Simulation summary

AsSeCl (space group C2/m) / EV93 / me* 0.70 m0
La3BiO3 (space group C2/m) / r²SCAN / me* 0.82 m0